Cu-site Au in hexagonal Zr5CuSb3 (zirconium copper antimonide) (No. 193) (on 1 of 4 sublattice sites) was studied in HISS, where its near-Fermi-level density of states (DOS, window half-width ≈ 0.4 eV) equals 0.419 states/eV per atom.

tetragonal Hf-Fe-Pt compound Hf4FePt (No. 124) was studied in GGA-PBEsol, where its near-Fermi-level density of states (DOS, window half-width ≈ 0.4 eV) equals 1.077 states/eV per atom.

Sb-site Pb in monoclinic ZrSbSe (No. 12) (on 1 of 10 sublattice sites) was studied in HISS, where its near-Fermi-level density of states (DOS, window half-width ≈ 0.4 eV) equals 0.148 states/eV per atom.

Within r2SCAN+SOC, triclinic Mg-La-Rh compound Mg9LaRh3 (No. 2) is found to have a near-Fermi-level density of states (DOS, window half-width ≈ 0.4 eV) of 0.618 states/eV per atom.

rhombohedral Ge9C (No. 160) was studied in vdW-DF3-opt2, where its near-Fermi-level density of states (DOS, window half-width ≈ 0.4 eV) equals 0.094 states/eV per atom.

Within HSE, a neutral Al vacancy in triclinic Y-Au-Al compound YAu8Al4 (No. 2) (26 atoms per supercell) is found to have a near-Fermi-level density of states (DOS, window half-width ≈ 0.4 eV) of 0.313 states/eV per atom.

Within HISS, a neutral S vacancy (site 2 of 4) in monoclinic MoTiS2Se2 (No. 6) (24 atoms per supercell) is found to have a near-Fermi-level density of states (DOS, window half-width ≈ 0.4 eV) of 0.172 states/eV per atom.

Ge-site Al (3-fold site) in monoclinic LaPtGe2 (lanthanum platinum germanide) (No. 11) (on 1 of 16 sublattice sites) was studied in GGA-PBEsol, where its near-Fermi-level density of states (DOS, window half-width ≈ 0.4 eV) equals 0.402 states/eV per atom.

cubic Fe-Pt-Pd compound Fe12PtPd3 (No. 229) was studied in LDA, where its near-Fermi-level density of states (DOS, window half-width ≈ 0.4 eV) equals 1.514 states/eV per atom, its electron spin polarization in an energy window around E_F equals -10.25 % and its largest local spin magnetic moment μ_spin equals 2.466 Bohr magnetons.

A neutral Pd-on-Zn antisite (14-fold site) in Pd4Zn2GaSn (P4/mmm) (32-atom cell) was studied in GGA-PBEsol (remark: doubtful: the average over energy may be far from the value at the Fermi level itself, and can even change the other way), where its near-Fermi-level density of states (DOS, window half-width ≈ 0.4 eV) equals 0.373 states/eV per atom.

Ga-site Al (site 2 of 2) in monoclinic In2GeGa2Te5 (No. 8) (on 1 of 6 sublattice sites) was studied in r2SCAN+SOC, where its near-Fermi-level density of states (DOS, window half-width ≈ 0.4 eV) equals 0.343 states/eV per atom.

monoclinic CoPdNi2Si4 (cobalt palladium nickel silicide) (No. 6) was studied in HSE, where its near-Fermi-level density of states (DOS, window half-width ≈ 0.4 eV) equals 0.176 states/eV per atom.